Simulation summary

| formula | space group | method | remark | result |
|---|---|---|---|---|
| Ge2Pt3Sn | P6/mmm | PET-OMat-S (machine-learned potential) | doubtful: it relaxed to a cell whose proportions differ from the given one's by over 8% | shear modulus (Hill average) 15.93 GPa; Young's modulus (Hill average) 46.02 GPa; elastic constant C11 160.7 GPa; elastic constant C12 154.8 GPa; elastic constant C13 97.83 GPa; elastic constant C33 211.9 GPa |
| Hg3S3SeZn | P3m1 | MACE-MPA-0 (machine-learned potential) | - | shear modulus (Hill average) 14.50 GPa; Young's modulus (Hill average) 39.46 GPa; elastic constant C11 62.84 GPa; elastic constant C12 37.11 GPa; elastic constant C13 34.35 GPa; elastic constant C33 92.13 GPa |
| CaMg2S3 | Immm | MACE-MPA-0 (machine-learned potential) | - | shear modulus (Hill average) 42.50 GPa; Young's modulus (Hill average) 105.0 GPa; Poisson's ratio (Hill average) 0.235; longitudinal speed of sound in a polycrystal 6.868 km/s; transverse speed of sound in a polycrystal 4.043 km/s; elastic Debye temperature 494.1 K |
| TiCu2 | P6/mmm | EAM (force field) | - | shear modulus (Hill average) 43.30 GPa; Young's modulus (Hill average) 114.0 GPa; elastic constant C11 190.5 GPa; elastic constant C12 78.84 GPa; elastic constant C13 47.98 GPa; elastic constant C33 200.5 GPa |
| AgAu3Zn2 | P4/mmm | MACE-MPA-0 (machine-learned potential) | - | shear modulus (Hill average) 16.23 GPa; Young's modulus (Hill average) 46.35 GPa; elastic constant C11 110.9 GPa; elastic constant C12 103.2 GPa; elastic constant C13 105.0 GPa; elastic constant C33 110.0 GPa |
| InVO4 | Cmcm | PET-OMAD-S (machine-learned potential) | - | shear modulus (Hill average) 41.51 GPa; Young's modulus (Hill average) 106.5 GPa; Poisson's ratio (Hill average) 0.282; longitudinal speed of sound in a polycrystal 5.414 km/s; transverse speed of sound in a polycrystal 2.981 km/s; elastic Debye temperature 414.3 K |
| Na4SiCN4 | C2/m | GGA-PBEsol | - | shear modulus (Hill average) 18.70 GPa; Young's modulus (Hill average) 48.70 GPa; Poisson's ratio (Hill average) 0.302; longitudinal speed of sound in a polycrystal 5.478 km/s; transverse speed of sound in a polycrystal 2.917 km/s |
| Ag2CaGeS4 | I222 | SevenNet-0 (machine-learned potential) | - | shear modulus (Hill average) 6.74 GPa; Young's modulus (Hill average) 18.96 GPa; Poisson's ratio (Hill average) 0.408; longitudinal speed of sound in a polycrystal 3.184 km/s; transverse speed of sound in a polycrystal 1.258 km/s; elastic Debye temperature 150.8 K |